MoWSi4 (space group Cmmm); DFT-PBE; excess enthalpy over a mechanical mixture of I4/mmm WSi2 and I4/mmm MoSi2: -1.622 meV atom⁻¹; Voigt-Reuss-Hill Poisson ratio ν_VRH: 0.162; polycrystalline longitudinal elastic wave velocity vl: 7.591 km/s; polycrystalline transverse sound velocity: 4.821 km/s; Debye temperature derived from elastic moduli: 660.7 K